Calculated properties

Crystal & Symmetry & System & Method & Remark & Result \\
\hline
hexagonal PbAgEr & P-62m, hexagonal & - & r2SCAN+SOC & The undoped crystal's own electrons and holes change the coefficient by 10 μV/K or more up to 10²⁰ per cm³ at 300 K, up to 10²¹ at 600 K and up to 10²¹ at 900 K, and the second set's often at heavier doping and lower temperature too. Those values, of which some even have their sign reversed, hang on the overlap, and on giving electrons and holes the same relaxation time. r2SCAN can close a real gap. In the DFT code and without spin-orbit coupling, HSE06 gives these bands no gap & undoped a-axis Seebeck coefficient at 300 K -6 μV K⁻¹; undoped a-axis Seebeck coefficient at 600 K 3 μV K⁻¹; undoped a-axis Seebeck coefficient at 900 K 15 μV K⁻¹; undoped c-axis Seebeck coefficient at 300 K -19 μV K⁻¹; undoped c-axis Seebeck coefficient at 600 K -22 μV K⁻¹; undoped c-axis Seebeck coefficient at 900 K -17 μV K⁻¹ \\
orthorhombic Cu2GeSe3 & - & p-type conduction & r2SCAN+SOC & The undoped crystal's own electrons and holes change the coefficient by 10 μV/K or more up to 10²¹ per cm³ at 300 K, up to 10²¹ at 600 K and up to 10²¹ at 900 K, and the second set's often at heavier doping and lower temperature too. Those values, of which some even have their sign reversed, hang on the overlap, and on giving electrons and holes the same relaxation time. r2SCAN can close a real gap & peak relaxation-time-normalized power factor at 300 K 2.3 ×10¹⁰ W/(m K² s); peak relaxation-time-normalized power factor at 600 K 7.9 ×10¹⁰ W/(m K² s); peak relaxation-time-normalized power factor at 900 K 12 ×10¹⁰ W/(m K² s) \\